Computed values

With r²SCAN, we obtain for a Ga atom (bonded to 4 O at 1.80 to 1.92 Å) in a-InGaZnO4 (low density, 5.24 g/cc) (defect-free, quenched sample 6) (remark: such values missed their lab check; a learned potential made the glass) a C_Q(⁷¹Ga) of 26.9 MHz and an asymmetry parameter η of the electric field gradient tensor of 0.28.